Simulation summary

r2SCAN+U predicts that WBO$_{3}$ in No. 15 has a magnetic moment of 0.00 Bohr magnetons per atom.

r2SCAN+rVV10 predicts that ThPbN$_{2}$ in No. 166 has a magnetic moment of 0.00 Bohr magnetons per atom.

r2SCAN predicts that NbCoSn in F-43m has a magnetic moment of 0.00 Bohr magnetons per atom.

r2SCAN predicts that Zr$_{3}$LiN$_{4}$ in No. 139 has a magnetic moment of 0.00 Bohr magnetons per atom.

r2SCAN gives BaGaSnH in R3m a magnetic moment of 0.00 Bohr magnetons per atom.

r2SCANh gives La3Sc2Ga3O12 in Ia-3d a magnetic moment of 0.00 Bohr magnetons per atom.

r2SCAN gives CdSiSb2 in I-42d a magnetic moment of 0.00 Bohr magnetons per atom.

r2SCAN predicts that LiLuAl4C4 in P-3m1 has a magnetic moment of 0.00 Bohr magnetons per atom.

rev-vdW-DF2 predicts that Y$_{3}$C in No. 71 has a magnetic moment of 0.00 Bohr magnetons per atom.

r2SCAN+D4 predicts that GeSiTe in No. 63 has a magnetic moment of 0.00 Bohr magnetons per atom.

r2SCAN gives Y7O6F9 in Pc a magnetic moment of 0.00 Bohr magnetons per atom.

rev-vdW-DF2 gives TiS$_{3}$ in No. 11 a magnetic moment of 0.00 Bohr magnetons per atom.

HSE06 gives GaZnON in No. 156 a magnetic moment of 0.00 Bohr magnetons per atom.

r2SCAN gives FeSi2 in P4/mmm (remark: the magnetic order is undecided) a magnetic moment of 0.05 Bohr magnetons per atom.

r2SCAN predicts that Ca$_{3}$N$_{2}$ in No. 61 has a magnetic moment of 0.00 Bohr magnetons per atom.

r2SCAN gives Zr5C4N in R-3m a magnetic moment of 0.00 Bohr magnetons per atom.

vdW-DF-cx predicts that ZnHg$_{4}$ in No. 139 has a magnetic moment of 0.00 Bohr magnetons per atom.

HSE06 predicts that TaEu$_{2}$PrO$_{6}$ in No. 14 (remark: 4f moments left out) has a magnetic moment of 0.00 Bohr magnetons per atom.

r2SCAN gives Ba$_{3}$SiO in No. 176 a magnetic moment of 0.00 Bohr magnetons per atom.

HSE06+D3 predicts that MgTeO3 in R-3 has a magnetic moment of 0.00 Bohr magnetons per atom.

r2SCAN gives Ir$_{3}$CsTe$_{8}$ in No. 12 a magnetic moment of 0.00 Bohr magnetons per atom.

r2SCAN predicts that Mn$_{5}$Ba$_{6}$O$_{13}$ in No. 5 has a magnetic moment of 0.00 Bohr magnetons per atom.

r2SCAN predicts that Mg$_{2}$B$_{2}$O$_{5}$ in No. 14 has a magnetic moment of 0.00 Bohr magnetons per atom.

HSE06 gives Ag1 Al2 Cu1 Te4 in I-42m, tetragonal a magnetic moment of 0.00 Bohr magnetons per atom.